First-principles data

the potassium lutetium oxide KLuO2 (P6_3/mmc) was studied in HSE06, where its calculated minimum direct band gap equals 5.51 eV.
Na3CuNb2Sb2O12 (P-1) was studied in HSE06, where its calculated minimum direct band gap equals 1.83 eV.
Within r²SCAN, NaLaTi2O6 (sodium lanthanum titanate) (Pmn2_1) is found to have a calculated minimum direct band gap of 2.63 eV.
Within HSE06, the copper tungsten molybdenum oxide Cu2WMoO8 (P1) is found to have a calculated minimum direct band gap of 3.46 eV.